Simulation summary

[PW6B95-D3(BJ)//ωB97X-D3(BJ)] gas-phase SiH₂Cl₂ activation by Rh(CH₂CHCH₂)(CO)₂ through oxidative addition to yield RhH(CH₂CHCH₂)(SiHCl₂)(CO)₂ (remark: the same calculation in ωB97M-V missed its lab check on transition metals' reaction enthalpies; a species has a lower, rearranged form): reaction enthalpy ΔH_r (298 K) = -26.7 kJ mol⁻¹
[r2SCAN-D4//PBE0-D3(BJ)] the gas-phase reaction RhH(PF3)4 → Rh(PF3)4 + H (remark: not checked against measurements): heat of reaction, ΔH, at 298 K = 309.1 kJ mol⁻¹
[PBE0-D3(BJ)//ωB97X-D3(BJ)] the gas-phase oxidative addition W(CO)5 + SiH2Cl2 → W(SiH2Cl)Cl(CO)5 (remark: the same calculation in ωB97M-V missed its lab check on transition metals' reaction enthalpies): reaction enthalpy ΔH_r (298 K) = -34.2 kJ mol⁻¹
[CCSD(T)//ωB97X-D3(BJ)] ZrF₄ + AlCl₃ → ZrClF₃ + AlCl₂F (gas-phase ligand exchange) (remark: not checked against measurements): reaction enthalpy ΔH_r (298 K) = -5.1 kJ mol⁻¹
[r2SCAN+rVV10//PBE0-D3(BJ)] gas-phase reaction BH2F → BHF + H (remark: not checked against measurements): heat of reaction, ΔH, at 298 K = 415.6 kJ mol⁻¹
[CCSD(T)//PBE0-D3(BJ)] gas-phase reaction Sn(vinyl)4 → SnH(vinyl)3 + C2H2 (remark: not checked against measurements): ΔrH(298 K) = 155.3 kJ mol⁻¹
[ωB97M-V//ωB97X-D3(BJ)] gas-phase abstraction Ir(MeCp)(chd) + NH2 → Ir(cyclo[C(CH2)CHCHCHCH])(chd) + NH3, chd: 1,3-cyclohexadiene (remark: this method missed its lab check on transition metals' reaction enthalpies): reaction enthalpy ΔH_r (298 K) = -57.9 kJ mol⁻¹, reaction Gibbs free energy (T = 100 °C, p = 1 bar) = -57.5 kJ mol⁻¹, reaction Gibbs free energy (T = 200 °C, p = 1 bar) = -57.5 kJ mol⁻¹, reaction Gibbs free energy (T = 300 °C, p = 1 bar) = -57.6 kJ mol⁻¹, reaction Gibbs free energy (T = 400 °C, p = 1 bar) = -57.7 kJ mol⁻¹
[ωB97M-V//PBE0-D3(BJ)] gas-phase reaction ZrBr4 + H2O → ZrBr3(OH) + HBr (remark: not checked against measurements): ΔrH(298 K) = 6.9 kJ mol⁻¹, reaction Gibbs free energy at 298 K and 1 bar = 0.0 kJ mol⁻¹, reaction Gibbs free energy at 500 K and 1 bar = -6 kJ mol⁻¹, reaction Gibbs free energy at 700 K and 1 bar = -13 kJ mol⁻¹
[ωB97M(2)//PBE0-D3(BJ)] gas-phase reaction Al(dmap)(CH3)2 → Al(CH3N(CH2)CH2CH(CH3)O)(CH3) + CH4, dmap: 1-dimethylamino-2-propoxide (remark: not checked against measurements): heat of reaction, ΔH, at 298 K = 101.7 kJ mol⁻¹
[CCSD(T)//PBE0-D3(BJ)] gas-phase reaction Si2H6 + HF → SiH3F + SiH4 (remark: not checked against measurements): ΔrH(298 K) = -126.5 kJ mol⁻¹
[PBE0-D3(BJ)//ωB97X-D3(BJ)] SiCl₄ + SiH(CH₃)₃ → SiHCl₃ + SiCl(CH₃)₃ (gas-phase ligand exchange) (remark: not checked against measurements): reaction enthalpy ΔH_r (298 K) = -27.8 kJ mol⁻¹
[r2SCAN-D4//PBE0-D3(BJ)] gas-phase reaction MoCp2Cl2 → MoCp2Cl + Cl (remark: not checked against measurements): heat of reaction, ΔH, at 298 K = 288.5 kJ mol⁻¹
[ωB97M(2)//PBE0-D3(BJ)] gas-phase reaction Al(OtBu)3 + H2O → Al(OH)(OtBu)2 + tBuOH (remark: not checked against measurements): ΔrH(298 K) = 4.0 kJ mol⁻¹
[PBE0-D3(BJ)] gas-phase reaction CH3CHCO → CH2CHCO + H (remark: not checked against measurements): heat of reaction, ΔH, at 298 K = 359.8 kJ mol⁻¹, molar reaction entropy at 298 K, 1 bar = 115 J/(mol K)
[PW6B95-D3(BJ)//ωB97X-D3(BJ)] gas-phase abstraction Rh(Me-amd)(CO)2 + OH → Rh(CH3NC(CH3)NCH2)(CO)2 + H2O, Me-amd: N,N'-dimethylacetamidinate (remark: the same calculation in ωB97M-V missed its lab check on transition metals' reaction enthalpies): reaction enthalpy ΔH_r (298 K) = -137.1 kJ mol⁻¹
[CCSD(T)//PBE0-D3(BJ)] gas-phase reaction CH3NH2 → CH2NH + H2 (remark: not checked against measurements): heat of reaction, ΔH, at 298 K = 109.0 kJ mol⁻¹
[ωB97M-V//PBE0-D3(BJ)] gas-phase reaction TaCl4(NHtBu) → TaCl4(NH2) + Me2C=CH2 (remark: not checked against measurements): ΔrH(298 K) = 61.5 kJ mol⁻¹, reaction Gibbs free energy at 298 K and 1 bar = 10 kJ mol⁻¹, reaction Gibbs free energy at 500 K and 1 bar = -27 kJ mol⁻¹, reaction Gibbs free energy at 700 K and 1 bar = -64 kJ mol⁻¹
[PW6B95-D3(BJ)//ωB97X-D3(BJ)] gas-phase silyl group transfer between TaBr₅ and Si₂H₆ producing Ta(SiH₃)Br₄ and SiH₃Br (remark: not checked against measurements): reaction enthalpy ΔH_r (298 K) = 29.8 kJ mol⁻¹
[PBE0-D3(BJ)//ωB97X-D3(BJ)] In(CH₃)₃ + SiH₂Cl₂ → In(CH₃)₂Cl + SiH₂ClCH₃ (gas-phase ligand exchange) (remark: not checked against measurements): reaction enthalpy ΔH_r (298 K) = -78.7 kJ mol⁻¹
[PW6B95-D3(BJ)//ωB97X-D3(BJ)] Ir(CH₂CHCH₂)(CO)₃ + AlCl₃ → IrCl(CO)₃ + Al(CH₂CHCH₂)Cl₂ (gas-phase ligand exchange) (remark: not checked against measurements): reaction enthalpy ΔH_r (298 K) = 68.9 kJ mol⁻¹
[PW6B95-D3(BJ)//ωB97X-D3(BJ)] gas-phase protolysis Cu(acac)2 + HI → Cu(acac)I + Hacac, Hacac: acetylacetone (enol), acac: acetylacetonate (remark: the same calculation in ωB97M-V missed its lab check on transition metals' reaction enthalpies): reaction enthalpy ΔH_r (298 K) = -12.7 kJ mol⁻¹
[CCSD(T)//PBE0-D3(BJ)] gas-phase reaction GeI4 + H2S → GeI3(SH) + HI (remark: not checked against measurements): ΔrH(298 K) = 31.3 kJ mol⁻¹
[r2SCAN-D4//PBE0-D3(BJ)] gas-phase reaction Cu(hfac)(vtms) → Cu(vtms) + hfac, hfac: hexafluoroacetylacetonate, vtms: vinyltrimethylsilane, SiC5H12 (remark: not checked against measurements): heat of reaction, ΔH, at 298 K = 508.2 kJ mol⁻¹
[PBE0-D3(BJ)//ωB97X-D3(BJ)] gas-phase reaction WF6 + cyclo[OSiH2OSiH2OSiH2OSiH2] → W(OSiH2OSiH2OSiH2OSiH2F)F5, second reactant: a molecular model of a siloxane ring of four Si; surface modeled: silica (remark: not checked against measurements): reaction enthalpy ΔH_r (298 K) = -57.1 kJ mol⁻¹